Compound	Space group	System	Theory	Result
CuPdBiSe3	P212121	(001) surface, 13.3 Å film	DFT-r2SCAN	electron affinity 4.57 eV
rhombohedral CoNi₂Sn₄	R3̄m	aluminum on the nickel site (Al_Ni), 12.5% Al doping	mTASK	density of states within about 0.4 eV of the Fermi level 0.461 states/eV per atom
tetragonal HfTi₃P₂	I4mm	neutral phosphorus vacancy defect (Vac_P) (next to 4 Hf and 5 Ti), supercell size: 30 atoms	DFT-HSE06	density of states within about 0.4 eV of the Fermi level 0.492 states/eV per atom
MnGe2	I4/mcm	(101) surface, 13.2 Å film	r2SCAN+rVV10	work function 4.55 eV